Relaxed structures from a DFT study of one H2O molecule in amorphous GeSe2

They can include metastable forms, forms that only their symmetry keeps from distorting, and reference structures, such as a clean host or a free molecule. Many lattices were held, and may come from another functional. Learned potentials proposed many of the starting structures, and made any amorphous part.

A cell of the film with one added H2O (34 Ge, 2 H, 1 O and 68 Se atoms), relaxed in r2SCAN+rVV10:
105
Lattice="14.85 -0.4396 0.6758 -0.4417 14.331 0.0771 0.707 0.0677 14.2996" pbc="T T T"
Se 12.537 0.194 0.661
Se 2.864 3.98 0.872
Se 13.345 6.009 0.933
Se 6.657 3.303 0.965
Se 0.167 9.775 1.015
Ge 4.417 2.134 1.407
Ge 12.889 8.263 1.492
Se 10.2 3.23 1.659
Se 8.496 9.687 2.136
Ge 12.187 4.405 2.323
Se 2.988 13.011 2.352
Se 6.312 6.917 2.602
H 13.483 11.341 2.57
O 12.898 12.118 2.577
Se 14.16 3.156 2.656
Ge 13.255 0.978 2.808
Ge 8.775 7.238 2.788
Ge 6.246 4.611 2.921
Ge 5.225 11.923 2.878
Se 0.238 0.103 2.991
Se 3.096 8.484 2.955
H 12.066 11.828 2.981
Ge 0.78 8.925 3.141
Se 9.562 13.92 3.181
Se 11.699 8.755 3.492
Se 1.712 1.827 3.603
Se 6.321 -0.132 3.655
Se 4.021 4.252 3.759
Se 7.858 3.694 4.399
Se 11.258 4.999 4.443
Se 11.589 0.701 4.491
Se 14.748 6.406 4.559
Ge 12.482 6.963 4.838
Se 0.411 10.565 4.817
Ge 7.891 13.738 4.863
Se 3.267 7.912 5.226
Se 3.953 11.855 5.313
Se 8.271 7.542 5.524
Se 7.94 11.445 5.547
Ge 1.121 2.158 5.907
Ge 2.452 10.048 5.932
Ge 4.367 3.734 6.044
Ge 7.679 5.274 6.129
Se 9.046 0.813 6.597
Se 5.192 1.676 6.683
Se 13.634 2.267 6.729
Ge 5.914 11.401 6.723
Se 1.761 0.026 6.775
Se 2.135 4.08 6.864
Se 12.08 7.785 7.023
Se 5.58 5.461 7.198
Ge 9.817 7.205 7.349
Se 5.684 9.144 7.338
Se 9.42 4.887 7.695
Se 0.352 7.233 8.222
Se 2.099 10.733 8.162
Se 12.562 13.1 8.189
Se 5.516 13.131 8.26
Ge 7.95 0.034 8.572
Ge 13.193 1.049 8.721
Ge 5.098 2.689 8.984
Ge 1.543 0.373 9.086
Ge 0.32 9.451 9.144
Se 9.235 8.544 9.229
Se 3.882 7.092 9.581
Se 11.21 1.922 9.667
Ge 5.7 8.641 9.671
Se 12.905 9.83 9.764
Se 7.265 1.852 9.879
Se 3.751 0.471 10.048
Se 7.543 7.174 10.098
Se 8.744 12.925 10.118
Se 0.549 5.958 10.184
Ge 13.163 12.139 10.244
Se 14.852 1.619 10.349
Se 0.529 12.77 10.381
Se 5.771 10.761 10.636
Ge 10.686 0.069 11.109
Ge 2.19 7.403 11.175
Se 12.025 6.979 11.401
Se 1.006 9.419 11.409
Se 2.381 3.53 11.575
Se 5.865 4.547 11.85
Se 9.117 4.224 11.896
Se 11.923 12.985 12.07
Ge 3.229 1.428 12.219
Se 9.389 9.757 12.447
Ge 11.107 5.158 12.638
Se 12.885 3.563 12.813
Ge 3.854 4.784 12.996
Ge 5.458 10.668 12.994
Se 3.288 11.61 12.987
Se 9.862 0.847 13.221
Ge 11.117 8.303 13.15
Se 5.362 0.961 13.308
Se 2.837 6.92 13.368
Ge 7.569 5.405 13.457
Se 1.883 0.253 13.76
Se 6.003 8.627 14.075
Se 7.066 12.074 14.075
Ge 11.768 1.967 14.182
Se 12.668 9.779 14.167
Ge 8.051 9.875 14.425
Ge 3.5 13.489 14.387
Se 10.515 6.505 14.584

A cell of the film with one added H2O (34 Ge, 2 H, 1 O and 68 Se atoms), relaxed in r2SCAN+rVV10:
105
Lattice="14.85 -0.4396 0.6758 -0.4417 14.331 0.0771 0.707 0.0677 14.2996" pbc="T T T"
Se 2.858 4.041 0.874
Se 13.376 6.15 0.945
Se 6.67 3.286 0.963
Se 0.174 9.859 0.962
Ge 4.397 2.167 1.357
Se 10.279 3.353 1.544
Ge 12.879 8.411 1.474
Se 8.474 9.689 2.148
Ge 12.197 4.589 2.317
Se 3.439 13.232 2.412
Ge 13.056 1.16 2.615
Se 6.243 6.87 2.628
Ge 8.709 7.232 2.801
Ge 5.508 11.777 2.778
Se 14.079 3.274 2.867
Ge 6.219 4.558 2.931
Se 3.057 8.474 2.92
Ge 0.765 9.035 3.095
Se 10.784 0.905 3.327
Se 11.668 8.932 3.452
Se 1.45 1.614 3.568
Se 14.572 -0.336 3.744
Se 3.981 4.136 3.73
Se 6.626 13.868 3.703
Se 10.547 12.944 4.134
Se 7.831 3.642 4.408
Se 11.168 5.174 4.392
Se 14.671 6.569 4.61
Se 0.508 10.754 4.713
Ge 12.399 7.137 4.803
Ge 8.403 13.225 5.12
Se 3.219 7.976 5.21
Se 4.193 11.812 5.265
Se 8.101 7.517 5.504
Ge 0.972 2.081 5.894
Ge 2.505 10.169 5.861
Ge 4.309 3.602 6.014
Ge 7.61 5.225 6.13
Se 8.153 11.07 6.056
Se 9.245 0.606 6.688
Se 5.168 1.558 6.658
Se 13.48 2.158 6.719
Se 2.053 4.001 6.773
Ge 5.962 11.267 6.864
Se 1.245 14.317 6.86
Se 11.918 7.948 6.982
Se 5.48 5.37 7.153
Ge 9.683 7.238 7.313
Se 5.451 9.049 7.454
Se 9.385 4.907 7.673
Se 0.482 7.35 8.128
Se 2.108 10.899 8.079
H 12.865 4.272 8.241
Se 12.482 13.064 8.24
Se 5.554 13.081 8.308
H 12.682 5.766 8.535
Ge 8.009 -0.039 8.607
Ge 13.111 1.009 8.767
O 12.477 4.884 8.891
Ge 5.101 2.604 8.952
Ge 1.498 0.358 9.101
Ge 0.398 9.552 9.081
Se 9.112 8.589 9.188
Se 3.883 6.909 9.663
Se 12.949 9.819 9.726
Se 7.293 1.844 9.815
Se 11.152 1.874 9.761
Ge 5.642 8.516 9.768
Se 3.699 0.423 10.089
Se 0.43 6.05 10.085
Se 7.55 7.141 10.172
Se 14.816 1.622 10.336
Ge 13.122 12.114 10.283
Se 8.659 12.87 10.278
Se 0.487 12.775 10.426
Se 5.58 10.668 10.675
Ge 2.127 7.379 11.138
Ge 10.658 0.009 11.178
Se 11.93 7.101 11.311
Se 1.142 9.499 11.328
Se 2.334 3.509 11.599
Se 9.076 4.244 11.899
Se 5.839 4.553 11.867
Se 11.913 12.942 12.13
Ge 3.232 1.432 12.253
Se 9.345 9.82 12.443
Ge 11.047 5.276 12.546
Se 12.861 3.739 12.644
Ge 3.808 4.806 12.984
Ge 5.425 10.645 13.045
Ge 11.106 8.397 13.112
Se 5.422 1.027 13.227
Se 3.288 11.637 13.156
Se 9.915 0.883 13.282
Se 2.746 6.919 13.345
Ge 7.538 5.405 13.481
Se 2.019 0.286 13.939
Ge 11.852 2.104 14.021
Se 5.994 8.607 14.109
Se 12.676 9.876 14.1
Se 7.058 12.065 14.098
Ge 8.041 9.863 14.433
Se 10.513 6.593 14.536
Ge 3.686 13.55 14.458
Se 13.655 0.656 14.595

A cell of the film with one added H2O (34 Ge, 2 H, 1 O and 68 Se atoms), relaxed in r2SCAN+rVV10:
105
Lattice="14.85 -0.4396 0.6758 -0.4417 14.331 0.0771 0.707 0.0677 14.2996" pbc="T T T"
O 9.205 12.35 0.845
Se 2.861 4.014 0.855
Se 6.673 3.276 0.95
Se 13.374 6.158 0.956
Se 0.166 9.856 1.001
Ge 4.406 2.146 1.343
Se 10.283 3.359 1.533
Ge 12.871 8.412 1.513
H 9.609 12.408 1.728
Se 8.483 9.617 2.196
Ge 12.204 4.588 2.32
Se 3.438 13.222 2.403
Ge 13.053 1.156 2.589
Se 6.205 6.844 2.634
Ge 5.525 11.785 2.738
Se 14.089 3.262 2.828
Ge 8.668 7.169 2.816
Ge 6.203 4.534 2.924
Se 3.055 8.47 2.929
Ge 0.763 9.018 3.126
Se 10.774 0.916 3.301
Se 1.452 1.584 3.533
Se 11.661 8.895 3.501
Se 14.56 -0.352 3.713
Se 3.97 4.084 3.718
Se 6.619 13.885 3.683
Se 10.541 12.955 4.121
Se 7.826 3.636 4.404
Se 11.179 5.136 4.401
Se 14.684 6.543 4.633
Ge 12.408 7.095 4.84
Se 0.509 10.726 4.755
Ge 8.382 13.24 5.109
Se 3.24 7.959 5.214
Se 4.184 11.795 5.265
Se 8.093 7.509 5.512
Ge 0.975 2.058 5.859
Ge 2.516 10.141 5.886
Ge 4.303 3.577 6.008
Se 8.153 11.08 6.034
Ge 7.586 5.222 6.12
Se 9.249 0.614 6.672
Se 5.183 1.547 6.664
Se 13.504 2.174 6.682
Se 2.048 3.978 6.747
Ge 5.961 11.273 6.848
Se 1.26 14.301 6.841
Se 11.929 7.854 7.031
Se 5.452 5.371 7.126
Ge 9.672 7.23 7.328
Se 5.477 9.058 7.463
Se 9.323 4.907 7.707
Se 0.415 7.315 8.144
Se 2.123 10.842 8.114
Se 12.497 13.077 8.223
Se 5.569 13.079 8.305
Ge 8.017 -0.033 8.597
Ge 13.139 1.029 8.72
Ge 5.107 2.597 8.951
Ge 1.511 0.354 9.081
Ge 0.371 9.525 9.089
Se 9.114 8.587 9.203
Se 11.175 1.89 9.709
Se 3.87 6.962 9.66
Se 12.937 9.841 9.71
Se 7.306 1.847 9.813
Ge 5.64 8.56 9.786
Se 3.708 0.413 10.079
Se 0.459 6.019 10.103
Se 7.531 7.163 10.19
Se 14.828 1.618 10.315
Ge 13.134 12.133 10.27
Se 8.691 12.883 10.255
Se 0.495 12.781 10.417
Se 5.615 10.709 10.703
Ge 10.687 0.029 11.14
Ge 2.125 7.391 11.157
Se 11.975 7.145 11.352
Se 1.071 9.477 11.353
Se 2.365 3.508 11.565
Se 9.099 4.309 11.891
Se 5.856 4.574 11.861
Se 11.919 12.957 12.118
Ge 3.237 1.426 12.241
Se 9.351 9.831 12.448
Se 12.879 3.783 12.648
Ge 11.063 5.328 12.58
Ge 3.819 4.803 12.974
Ge 11.117 8.442 13.145
Ge 5.438 10.669 13.077
Se 5.423 0.997 13.214
Se 9.901 0.983 13.202
Se 3.275 11.612 13.171
Se 2.754 6.913 13.356
Ge 7.538 5.423 13.492
Se 2.01 0.296 13.926
Ge 11.863 2.136 13.999
Se 6.039 8.645 14.137
Se 7.066 12.096 14.127
Se 12.666 9.911 14.168
Ge 8.088 9.918 14.462
Ge 3.665 13.539 14.452
Se 13.622 0.638 14.571
Se 10.519 6.629 14.563
H 9.91 13.326 14.796

A cell of the film with one added H2O (34 Ge, 2 H, 1 O and 68 Se atoms), relaxed in r2SCAN+rVV10:
105
Lattice="14.85 -0.4396 0.6758 -0.4417 14.331 0.0771 0.707 0.0677 14.2996" pbc="T T T"
Se 2.835 3.984 0.871
Se 13.316 6.165 0.928
Se 6.668 3.32 0.961
Se 0.142 9.829 1.006
Ge 4.422 2.156 1.377
Se 10.248 3.323 1.488
Ge 12.838 8.396 1.593
Se 8.472 9.716 2.203
Ge 12.175 4.544 2.257
Se 3.359 13.209 2.401
Ge 13.037 1.127 2.576
Se 6.267 6.899 2.681
Se 14.076 3.239 2.755
Ge 8.736 7.253 2.848
Ge 5.464 11.817 2.786
Ge 6.225 4.584 2.936
Se 3.066 8.533 2.911
Ge 0.756 8.977 3.119
Se 10.774 0.906 3.322
Se 1.444 1.615 3.525
Se 6.563 13.954 3.621
Se 14.57 -0.345 3.719
Se 3.983 4.134 3.71
Se 11.719 8.859 3.655
Se 10.49 12.949 4.148
Se 11.164 5.079 4.336
Se 7.826 3.671 4.427
Se 14.753 6.441 4.547
Se 0.419 10.638 4.783
Ge 12.478 6.957 4.868
Ge 8.31 13.278 5.054
Se 3.305 8.025 5.193
Se 4.082 11.881 5.272
Se 8.237 7.543 5.552
Ge 0.98 2.105 5.85
Ge 2.475 10.166 5.869
Se 7.99 11.101 5.902
Ge 4.31 3.651 6.005
Ge 7.598 5.276 6.133
Se 9.193 0.617 6.656
Se 5.2 1.627 6.669
Se 13.504 2.199 6.676
Se 2.047 4.031 6.734
Se 1.729 0.025 6.753
Ge 5.862 11.317 6.834
O 10.754 10.206 7.028
Se 5.436 5.486 7.073
Se 12.16 7.331 7.175
H 11.675 10.105 7.32
H 10.476 11.094 7.306
Ge 9.792 7.173 7.375
Se 5.471 9.076 7.449
Se 9.267 4.876 7.758
Se 0.546 7.326 8.139
Se 2.115 10.895 8.091
Se 12.56 13.089 8.19
Se 5.518 13.097 8.329
Ge 7.984 -0.037 8.585
Ge 13.144 1.048 8.709
Ge 5.122 2.642 8.966
Ge 1.52 0.39 9.07
Ge 0.424 9.529 9.084
Se 9.164 8.609 9.174
Se 11.162 1.875 9.682
Se 3.93 6.951 9.722
Se 12.978 9.823 9.698
Se 7.292 1.821 9.844
Ge 5.682 8.571 9.77
Se 3.715 0.464 10.07
Se 0.497 6.038 10.1
Se 7.58 7.188 10.169
Ge 13.169 12.125 10.24
Se 8.707 12.854 10.193
Se 14.822 1.637 10.314
Se 0.522 12.802 10.4
Se 5.64 10.716 10.699
Ge 10.679 0.01 11.11
Ge 2.155 7.402 11.184
Se 11.972 7.129 11.39
Se 1.093 9.49 11.356
Se 2.337 3.516 11.584
Se 9.085 4.276 11.896
Se 5.834 4.523 11.881
Se 11.931 12.946 12.071
Ge 3.226 1.438 12.248
Se 9.351 9.844 12.483
Se 12.855 3.745 12.648
Ge 11.045 5.297 12.593
Ge 3.805 4.79 12.996
Ge 5.439 10.651 13.065
Se 9.895 0.879 13.194
Se 5.407 1.014 13.235
Ge 11.095 8.416 13.181
Se 3.286 11.612 13.153
Se 2.747 6.904 13.391
Ge 7.522 5.424 13.472
Se 1.989 0.268 13.895
Ge 11.83 2.071 13.979
Se 6.013 8.617 14.137
Se 12.616 9.888 14.247
Se 7.046 12.081 14.152
Ge 3.652 13.54 14.444
Ge 8.052 9.882 14.48
Se 13.603 0.592 14.563
Se 10.467 6.595 14.571

A cell of the film with one added H2O (34 Ge, 2 H, 1 O and 68 Se atoms), relaxed in r2SCAN+rVV10:
105
Lattice="14.85 -0.4396 0.6758 -0.4417 14.331 0.0771 0.707 0.0677 14.2996" pbc="T T T"
Se 2.928 4.101 0.828
Se 6.737 3.324 0.914
Se 13.444 6.168 0.884
Se 0.253 9.868 0.906
Ge 4.456 2.218 1.311
Ge 12.955 8.427 1.422
Se 10.345 3.381 1.491
Se 8.553 9.717 2.099
Ge 12.267 4.61 2.26
Se 3.525 13.286 2.358
Ge 13.124 1.185 2.569
Se 6.316 6.903 2.596
Ge 5.586 11.819 2.721
Se 14.15 3.298 2.81
Ge 8.783 7.259 2.758
Ge 6.294 4.589 2.886
Se 3.136 8.489 2.874
Ge 0.842 9.045 3.039
Se 10.855 0.936 3.288
Se 11.751 8.949 3.407
Se 1.522 1.648 3.513
Se 14.645 -0.306 3.698
Se 4.058 4.151 3.683
Se 6.697 13.909 3.654
Se 10.615 12.976 4.09
Se 11.241 5.192 4.337
Se 7.907 3.671 4.361
Se 14.75 6.576 4.548
Se 0.577 10.766 4.653
Ge 12.48 7.148 4.753
Ge 8.47 13.264 5.073
Se 3.287 7.999 5.166
Se 4.261 11.838 5.209
Se 8.187 7.546 5.464
Ge 1.048 2.122 5.839
Ge 2.573 10.193 5.809
Ge 4.386 3.628 5.97
Se 8.22 11.104 5.998
Ge 7.688 5.255 6.082
Se 9.317 0.641 6.642
Se 5.253 1.591 6.624
Se 1.76 0.028 6.729
Se 13.555 2.195 6.654
Se 2.132 4.037 6.726
Ge 6.029 11.3 6.807
Se 12.012 7.943 6.941
Se 5.553 5.41 7.09
Ge 9.769 7.259 7.272
Se 5.52 9.082 7.399
Se 9.458 4.931 7.631
Se 2.167 10.951 8.016
H 13.009 4.285 8.137
Se 0.555 7.408 8.06
Se 12.563 13.117 8.19
Se 5.629 13.11 8.259
H 12.772 5.763 8.469
Ge 8.086 -0.015 8.561
Ge 13.184 1.062 8.713
O 12.645 4.868 8.826
Ge 5.189 2.645 8.913
Ge 1.572 0.407 9.046
Ge 0.46 9.603 9.025
Se 9.193 8.614 9.145
Se 3.955 6.941 9.602
Se 11.223 1.921 9.708
Ge 5.714 8.547 9.711
Se 13.01 9.874 9.679
Se 7.374 1.864 9.778
Se 3.773 0.471 10.035
Se 0.5 6.09 10.004
Se 7.621 7.169 10.118
Ge 13.199 12.167 10.233
Se 8.754 12.893 10.216
Se 14.89 1.672 10.281
Se 0.565 12.822 10.371
Se 5.658 10.697 10.625
Ge 10.734 0.05 11.12
Ge 2.192 7.417 11.066
Se 12.01 7.13 11.264
Se 1.208 9.538 11.27
Se 2.397 3.549 11.555
Se 5.908 4.595 11.82
Se 9.142 4.286 11.852
Se 11.993 12.995 12.081
Ge 3.297 1.472 12.201
Se 9.419 9.853 12.391
Ge 11.118 5.308 12.499
Se 12.929 3.768 12.595
Ge 3.873 4.851 12.932
Ge 5.503 10.678 12.996
Ge 11.18 8.429 13.061
Se 3.369 11.678 13.108
Se 9.979 0.92 13.222
Se 5.488 1.08 13.174
Se 2.81 6.964 13.278
Ge 7.604 5.448 13.437
Se 2.09 0.321 13.887
Ge 11.918 2.132 13.97
Se 7.139 12.098 14.046
Se 6.069 8.642 14.067
Se 12.75 9.902 14.056
Ge 8.118 9.895 14.385
Ge 3.764 13.596 14.404
Se 10.584 6.628 14.486
Se 13.714 0.676 14.55

A cell of the film with one added H2O (34 Ge, 2 H, 1 O and 68 Se atoms), relaxed in r2SCAN+rVV10:
105
Lattice="14.85 -0.4396 0.6758 -0.4417 14.331 0.0771 0.707 0.0677 14.2996" pbc="T T T"
Se 13.306 6.072 0.79
Se 0.136 9.85 0.78
Se 2.825 3.953 0.947
Se 6.65 3.253 1.002
Ge 12.863 8.341 1.34
Ge 4.398 2.107 1.424
Se 10.223 3.293 1.518
Se 8.491 9.68 2.098
Ge 12.168 4.525 2.22
Se 3.343 13.193 2.428
Ge 13.019 1.099 2.623
Se 6.254 6.845 2.618
Se 3.086 8.585 2.628
Se 14.057 3.217 2.749
Ge 8.719 7.228 2.758
Ge 0.791 9.067 2.896
Ge 5.427 11.799 2.891
Ge 6.217 4.539 2.962
Se 11.666 8.903 3.323
Se 10.765 0.902 3.4
Se 1.43 1.62 3.574
Se 6.573 13.921 3.686
Se 14.562 -0.35 3.777
Se 3.986 4.131 3.781
Se 10.484 12.93 4.164
Se 11.176 5.137 4.306
Se 14.659 6.547 4.272
Se 7.825 3.62 4.445
Se 0.526 10.767 4.517
Ge 12.385 7.117 4.683
Se 3.584 8.159 4.892
Ge 8.32 13.234 5.112
Se 4.072 11.915 5.316
Se 8.152 7.5 5.482
H 0.237 7.763 5.666
Ge 2.456 10.115 5.745
Ge 0.978 2.085 5.906
Se 8.019 11.057 5.976
Ge 4.326 3.622 6.066
Ge 7.628 5.229 6.143
H 1.486 7.39 6.461
O 0.752 8.028 6.46
Se 9.199 0.573 6.709
Se 5.191 1.582 6.715
Se 13.499 2.151 6.747
Se 1.736 0.01 6.804
Se 2.06 4.007 6.808
Ge 5.853 11.265 6.847
Se 11.997 7.902 6.894
Se 5.51 5.396 7.193
Ge 9.747 7.238 7.277
Se 5.469 8.986 7.372
Se 9.425 4.913 7.669
Se 2.14 10.566 8.041
Se 12.542 13.005 8.204
Se 5.507 13.051 8.345
Ge 7.981 -0.101 8.627
Ge 13.136 0.955 8.759
Ge 5.118 2.597 9.016
Ge 1.516 0.364 9.123
Se 9.095 8.587 9.139
Ge 0.413 9.304 9.16
Se 15.057 6.488 9.432
Se 11.139 1.771 9.718
Se 3.781 6.888 9.727
Ge 5.582 8.456 9.707
Se 12.998 9.705 9.755
Se 7.284 1.757 9.883
Se 3.698 0.471 10.144
Se 7.532 7.114 10.083
Ge 13.189 12.023 10.234
Se 8.676 12.769 10.228
Se 14.804 1.596 10.359
Se 0.548 12.725 10.364
Se 5.562 10.608 10.617
Ge 10.672 -0.1 11.145
Se 11.781 6.951 11.225
Ge 2.234 7.472 11.412
Se 1.294 9.623 11.351
Se 15.189 5.684 11.632
Se 2.239 3.554 11.706
Se 5.775 4.486 11.917
Se 8.984 4.123 11.951
Se 11.962 12.867 12.077
Ge 3.205 1.473 12.319
Se 9.343 9.811 12.375
Ge 10.953 5.168 12.563
Se 12.762 3.618 12.65
Ge 11.044 8.316 13.019
Ge 5.45 10.613 12.997
Ge 3.782 4.794 13.081
Se 3.325 11.632 13.114
Se 9.865 0.74 13.242
Se 5.401 1.027 13.286
Ge 7.479 5.348 13.51
Se 2.976 7.002 13.573
Se 1.989 0.226 13.931
Se 12.664 9.773 13.948
Ge 11.766 1.971 14.031
Se 6.054 8.568 14.038
Se 7.053 12.044 14.057
Ge 8.059 9.864 14.386
Se 10.445 6.561 14.504
Ge 3.669 13.523 14.463
Se 13.559 0.518 14.626

A cell of the film (34 Ge and 68 Se atoms), relaxed in r2SCAN+rVV10:
102
Lattice="14.85 -0.4396 0.6758 -0.4417 14.331 0.0771 0.707 0.0677 14.2996" pbc="T T T"
Se 2.857 4.031 0.869
Se 13.368 6.158 0.943
Se 6.669 3.298 0.961
Se 0.18 9.848 0.977
Ge 4.404 2.164 1.359
Se 10.273 3.356 1.535
Ge 12.879 8.415 1.496
Se 8.464 9.709 2.163
Ge 12.194 4.589 2.309
Se 3.42 13.224 2.412
Ge 13.056 1.159 2.61
Se 6.241 6.876 2.635
Ge 8.705 7.252 2.822
Ge 5.497 11.775 2.774
Se 14.078 3.274 2.854
Ge 6.218 4.563 2.932
Se 3.059 8.454 2.924
Ge 0.766 9.008 3.106
Se 10.784 0.904 3.323
Se 11.679 8.928 3.481
Se 1.457 1.615 3.555
Se 14.577 -0.334 3.735
Se 3.984 4.131 3.73
Se 6.612 13.867 3.695
Se 10.537 12.939 4.111
Se 7.834 3.647 4.408
Se 11.156 5.17 4.376
Se 14.672 6.541 4.612
Se 0.505 10.719 4.731
Ge 12.401 7.116 4.82
Ge 8.397 13.225 5.104
Se 3.23 7.951 5.212
Se 4.177 11.797 5.269
Se 8.101 7.526 5.517
Ge 0.98 2.077 5.882
Ge 2.505 10.136 5.873
Ge 4.311 3.604 6.016
Se 8.15 11.069 6.039
Ge 7.604 5.233 6.125
Se 9.25 0.608 6.666
Se 5.184 1.565 6.659
Se 13.508 2.187 6.708
Se 2.059 3.997 6.769
Ge 5.961 11.271 6.854
Se 1.267 14.318 6.852
Se 11.937 7.886 7.011
Se 5.478 5.38 7.148
Ge 9.687 7.249 7.326
Se 5.46 9.055 7.457
Se 9.351 4.924 7.702
Se 0.417 7.31 8.14
Se 2.105 10.852 8.094
Se 12.504 13.081 8.224
Se 5.565 13.084 8.3
Ge 8.02 -0.034 8.591
Ge 13.138 1.031 8.739
Ge 5.111 2.606 8.952
Ge 1.513 0.357 9.092
Ge 0.37 9.521 9.081
Se 9.114 8.601 9.203
Se 11.168 1.886 9.722
Se 3.872 6.93 9.656
Se 12.934 9.832 9.72
Se 7.307 1.844 9.809
Ge 5.638 8.531 9.772
Se 3.711 0.425 10.086
Se 0.449 6.02 10.103
Se 7.546 7.159 10.187
Se 14.828 1.615 10.336
Ge 13.137 12.127 10.267
Se 8.69 12.88 10.252
Se 0.502 12.771 10.412
Se 5.586 10.684 10.679
Ge 2.127 7.384 11.147
Ge 10.677 0.028 11.157
Se 11.946 7.116 11.345
Se 1.094 9.479 11.337
Se 2.351 3.512 11.583
Se 9.088 4.272 11.916
Se 5.848 4.568 11.868
Se 11.933 12.967 12.114
Ge 3.233 1.432 12.249
Se 9.349 9.841 12.456
Ge 11.052 5.3 12.59
Se 12.863 3.756 12.663
Ge 3.813 4.806 12.983
Ge 5.42 10.653 13.048
Ge 11.107 8.422 13.138
Se 5.419 1.016 13.231
Se 3.278 11.631 13.157
Se 9.912 0.897 13.253
Se 2.752 6.919 13.351
Ge 7.534 5.425 13.492
Se 2.009 0.29 13.929
Ge 11.847 2.102 14.017
Se 5.995 8.618 14.114
Se 12.676 9.894 14.129
Se 7.048 12.077 14.104
Ge 8.037 9.878 14.443
Ge 3.669 13.547 14.459
Se 13.645 0.651 14.591
Se 10.507 6.621 14.566

A cell of the film with one added H2O (34 Ge, 2 H, 1 O and 68 Se atoms), relaxed in r2SCAN+rVV10:
105
Lattice="14.4029 -0.4137 -0.1666 -0.4284 14.7986 0.2895 -0.1702 0.2859 14.8278" pbc="T T T"
Se 12.733 0.215 -0.065
Ge 5.477 6.902 0.241
Se 5.299 4.52 0.49
Se 8.903 5.499 0.458
Se 9.096 12.747 0.882
Se 9.652 1.986 1.016
Se 5.745 11.387 1.202
Se 0.683 12.586 1.249
Se 12.737 5.129 1.391
Ge 6.911 13.428 1.398
Ge 3.388 8.216 1.976
Se 13.538 8.97 2.138
Se 5.656 7.753 2.474
Se 0.697 1.454 2.553
Se 1.827 6.551 2.589
Ge 5.032 4.336 2.853
Ge 12.525 6.947 2.897
Se 11.609 -0.205 3.096
Se 7.378 -0.048 3.07
Se 2.594 10.126 3.07
Se 4.517 2.002 3.15
Ge 4.484 11.546 3.2
Se 3.41 13.639 3.296
Se 7.115 4.724 3.929
Se 10.392 7.249 3.936
Ge 2.294 2.065 4.125
Ge 3.248 5.481 4.108
Ge 13.789 -0.029 4.258
Se -0.288 12.772 4.429
Se 13.78 6.43 4.864
Se 5.98 11.066 4.968
Ge 10.501 0.091 5.131
Se 11.307 3.531 5.137
Ge 1.864 13.35 5.131
Se 9.335 2.219 5.234
Ge 6.711 13.308 5.249
Se 1.816 4.058 5.292
Ge 6.32 1.795 5.382
Se 4.312 6.865 5.7
Ge 11.843 7.401 5.844
Se 2.281 0.631 6.011
Ge 6.056 5.227 6.018
Se 12.026 9.777 5.982
Se 8.89 12.9 6.016
Se 1.56 9.976 6.621
Se 12.274 0.282 6.735
Se 5.285 14.451 6.746
Se 2.749 11.968 6.889
Se 5.267 3.247 7.039
Se 7.878 6.285 7.104
Ge 11.728 4.054 7.437
Ge 13.873 10.119 7.462
Se 13.995 3.45 7.838
Se 11.314 6.364 7.903
Se 5.111 8.968 8.116
Se 1.731 6.735 8.164
Se -0.263 12.771 8.379
Ge 10.918 0.773 8.636
Se 10.307 11.39 8.577
Ge 6.739 7.362 8.87
Se 8.687 0.05 8.976
Se 10.396 3.056 9.115
Se 6.617 11.477 9.089
Ge 3.652 7.567 9.337
Se 13.216 8.825 9.364
Ge 12.131 12.518 9.423
Ge 8.594 12.577 9.784
Se 5.234 5.935 10.034
Ge 0.621 7.78 9.996
Se 2.449 0.14 10.061
Se 2.483 3.997 10.093
Se 8.557 8.253 10.103
Ge 0.134 4.305 10.28
Se 11.956 14.553 10.568
H 12.906 10.537 10.751
Ge 7.323 10.124 10.934
Se 2.508 8.767 11.033
O 12.486 11.404 11.015
Se 13.791 5.854 11.182
Se 5.648 14.827 11.181
Ge 1.949 2.078 11.379
H 13.117 11.901 11.628
Se 14.106 2.237 11.77
Se 8.667 11.763 12.02
Ge 3.498 14.572 12.179
Se 9.595 0.508 12.375
Se 5.593 9.398 12.366
Se 7.215 3.421 12.495
Ge 7.284 1.036 12.665
Se -0.157 13.845 12.72
Se 11.003 4.372 12.871
Se 3.435 12.358 13.075
Se 3.266 1.571 13.293
Se 6.973 7.706 13.447
Se 11.353 8.124 13.471
Se 0.395 10.02 13.454
Ge 1.206 12.252 13.87
Ge 9.005 3.749 14.027
Se 3.283 8.299 14.438
Se 11.425 11.453 14.424
Ge 11.02 6.045 14.553
Ge 13.036 13.164 14.614
Ge 10.183 0.33 14.664
Se 6.148 0.684 14.708
Ge 12.836 9.555 14.679
